Computed values

tetragonal Mo₄Ta₃ [I4mm] by EAM (force field) -> lowest ω_opt(Γ) (< 0 if imaginary) 70.36 cm^-1
CaLa3Se4 [Cmmm] by DFT (r2SCAN) -> lowest ω_opt(Γ) (< 0 if imaginary) 53.69 cm^-1